Ga3In2Bi5 (I-4m2) was studied in vdW-DF2, where its formation energy per atom equals -0.03 eV atom⁻¹.